Simulation summary

formula  space group  case  functional  remark  result  expt.
Ge3Si5  P3m1  -  GFN1-xTB (tight binding)  -  theoretical smallest direct gap 0.232 eV  -
MnCoSb2As2  Pm  -  DFT (PBE)  -  shortest distance from Co to its first shell of neighbours 2.362 Å; longest distance from Co to its first shell of neighbours 2.578 Å  -
Bi2AsSb3Se4Te5  -  2D slab, +2.4% uniaxial strain along a shortest lattice vector, other dimensions held  DFT-LDA  doubtful  electron affinity 4.86 eV  -
hcp aluminium  -  +1% biaxial strain in the (0001) plane  DFT (PBEsol)  -  lattice constant a 2.856 Å; lattice constant c 4.685 Å; density 2.708 g/cm³; mean distance to the nearest neighbour 2.856 Å; shortest distance from Al to its first shell of neighbours 2.856 Å; longest distance from Al to its first shell of neighbours 2.865 Å  unstrained Al (cubic, Fm-3m): density = 2.7 g/cm³ (293 K)
Ba2Hf2Bi3Br3  P-6m2  -  PET-OMat-S (machine-learned potential)  without LO-TO splitting  top optical phonon 169 cm⁻¹  -
GeSi5  Imm2  at 8 GPa  HSE06@PBE  -  theoretical smallest direct gap 1.525 eV  -
Zr2SeTe3  P-3m1  -  PBE+D3(BJ)  -  density of states within about 0.4 eV of the Fermi level 0.456 states/eV per atom  -
Zr2BiAs3S12  Pm  -  r2SCAN meta-GGA  -  energy of formation -0.54 eV per atom  -